Computed values

YSe₂ (P4/nmm) was studied in optPBE-vdW, where its mean atomic volume equals 23 A^3/atom.
Within PET-OMat-S+D3(BJ) (machine-learned potential), TeBr₃ (Cm) (at 0.5 GPa) is found to have a mean atomic volume of 32 A^3/atom.
Mn₄Ce₄SiGe₃ (I4mm) (at 10 GPa) was studied in r2SCAN, where its mean atomic volume equals 17 A^3/atom.
ZnGaFe₄ (P1̄) was studied in HSEsol, where its mean atomic volume equals 12 A^3/atom.